{"formula": "Sc4Rh3", "sg": "R-3m, no. 166", "xc": "r²SCAN", "permittivity at 633 nm (ε1)": -3.5, "permittivity at 633 nm (ε2)": 16}